## HfZrTi2O8 (Pmm2), +4.5% shear strain between [001] and [010]
PBE results
electron effective mass: 0.75 m_0

## ordered In0.25Ga0.25Sc0.5N (R3m, #160), +1.5% (0001) biaxial strain
PBE results
electron effective mass: 0.19 m_0

## La1 Lu2 O6 Y1 (Pm, #6), +2% uniaxial deformation along [100]
revPBE results
electron effective mass: 0.61 m_0

## BaAl2ZrO6 (R32)
r2SCAN results
electron effective mass: 1.87 m_0

## Ge5HfN8 (Pm)
PBE results
electron effective mass: 0.25 m_0

## HfTiO4 (P-4m2), at 12 GPa
PBEsol results
remark: doubtful
electron effective mass: 0.96 m_0

## Mn2 O7 Y2 (Fd-3m, #227), -1.5% (001) biaxial strain
PBEsol results
electron effective mass: 0.67 m_0

## AlBN2 (P3m1)
PBE results
remark: doubtful
electron effective mass: 0.79 m_0

## C2 N2 S2 Sr1 (C2/c, #15)
r2SCAN results
remark: doubtful
electron effective mass: 1.63 m_0

## Ge5 Se2 Sn1 Te4 (Cm, #8), under uniaxial strain of +2% in the [001] direction, other dimensions fixed
LDA results
remark: doubtful: the gap is so narrow that the bands may be inverted
electron effective mass: 0.19 m_0

## Ga2 O5 Zn2 (P6_3/mmc, #194)
PBEsol results
electron effective mass: 0.19 m_0

## ordered InSe0.75S0.25 (P3m1, #156)
LDA results
electron effective mass: 0.07 m_0

## Mg6 S3 Se1 Te2 (P3m1, #156)
PW91 results
electron effective mass: 0.23 m_0

## ordered Sn0.75Ge0.25O2 (Immm, #71), +1.5% (100) biaxial strain, out-of-plane dimension fixed
TPSS results
electron effective mass: 0.18 m_0

## ordered Ge0.25Si0.75O2 (P3, #143), -1% (0001) biaxial strain
PBE results
electron effective mass: 0.63 m_0

## Ag1 Ga1 Se1 Te1 (Cc, #9), -2.4% (001) biaxial strain
PBEsol results
remark: doubtful: the gap is so narrow that the bands may be inverted
electron effective mass: 0.04 m_0

## tantalum pentoxide (Pmm2, #25), -3% (001) biaxial strain
r2SCAN results
electron effective mass: 0.60 m_0

## La1 O8 Ta2 Y1 (C2, #5)
PBE results
remark: doubtful
electron effective mass: 1.34 m_0

## ordered WSe1.75Te0.25 (P3m1, #156), -1.5% (0001) biaxial strain
PBE+D3(BJ) results
electron effective mass: 0.44 m_0

## Cu2InGaO4 (P-3m1)
PBEsol results
electron effective mass: 0.46 m_0

## Al1 As2 Ga2 P1 (P3m1, #156), +1.5% (11-20) biaxial strain, out-of-plane dimension fixed
AM05 results
electron effective mass: 0.06 m_0

## rh-indium oxide, +1.5% uniaxial deformation along [0001]
PBEsol results
electron effective mass: 0.15 m_0
lab value: unstrained In2O3 (cubic, Ia-3): electron mass = 0.3 m_e

## Al1 Ga3 N6 Sc2 (P2/m, #10)
PBE results
electron effective mass: 0.24 m_0

## MoSeTe (P-6m2)
LDA results
electron effective mass: 0.70 m_0